First-principles data

PET-OMat-S (machine-learned potential) gives Heusler MnNi$_{2}$Ge (Fm-3m) (ε_[001] = -1.5%, uniaxial) an energy relative to the unstrained cell of -0.145 meV/atom and a uniaxial stress, positive in tension of 0.226 GPa.